At the MACE-MPA-0 (machine-learned potential) level, a neutral germanium vacancy defect in A15 Nb3Ge (32-atom host supercell, Ge-rich regime) shows an E_form of 4.03 eV.
According to PET-OMat-S (machine-learned potential), a neutral In vacancy in InAlPAs (R3m) (28-atom cell, from the pure elements) has an E_form of 2.55 eV.
According to MACE-MPA-0+D3(BJ) (machine-learned potential), a neutral S vacancy (site 2 of 3) in HfSSe (P3m1) (36-atom cell, from the pure elements) has an E_form of 3.85 eV.
At the r2SCAN meta-GGA level, a neutral Sc vacancy in Sc3InN4 (Pm-3m) (32-atom cell, from the pure elements) shows an E_form of 9.63 eV.
At the r2SCAN meta-GGA level, a neutral indium-on-antimony antisite in trigonal In3As2Sb (P3m1, #156) (24-atom supercell, referenced to the pure elements) (remark: doubtful: it includes the strain energy of another functional's geometry) shows an E_form of 1.15 eV.
According to GGA-PBE, a neutral N vacancy (site 1 of 6) in Sc8InGaAl2N12 (P-1) (24-atom cell, from the pure elements) has an E_form of 2.24 eV.
At the SevenNet-l3i5 (machine-learned potential) level, a neutral O vacancy in stishovite (SiO2) (P42/mnm) (24-atom cell, O-rich) shows an E_form of 6.30 eV.
According to r2SCAN meta-GGA, neutral interstitial aluminum in trigonal Ga2AlP2As (P3m1, #156) (24-atom supercell, referenced to the pure elements) (remark: doubtful) has an E_form of 4.40 eV.